Computed values

shorted thin-film capacitor of wurtzite-structured Zn₀.₆₇Mg₀.₃₃O(0001) with Rh-terminated RhAl(001) as top and bottom electrodes, 8 cation planes thick, ordered alloy with zigzag chains of the rarer cation, CsCl-type RhAl strained to fit the film, abrupt single-domain model, at the interface that the polarization points away from
functional: r2SCAN+rVV10
remark: not checked against measurements; the electrode is strained by up to 5.8%
areal density of contacts from the film's O to the electrode's Rh: 11.0 per nm²
shortest length of contacts from the film's O to the electrode's Rh: 2.08 Å
mean length of contacts from the film's O to the electrode's Rh: 2.14 Å
areal density of contacts from the film's Zn to the electrode's Rh: 9.8 per nm²
shortest length of contacts from the film's Zn to the electrode's Rh: 2.77 Å
mean length of contacts from the film's Zn to the electrode's Rh: 2.98 Å